First-principles data

crystal  space group  method  mean interatomic distance between yttrium and its 4 nearest neighbouring atoms [Å]
Al2InYSc2N6  P1  DFT-PBE  2.288
YGaAlN3  P21  DFT-PBEsol  2.288
Y2ScAlN4  Cm  DFT-PBE  2.272
In4YGaAl6N12  P1  DFT-PBEsol  2.200
Al3Ga3Y2N8  Pm  DFT-PBEsol  2.177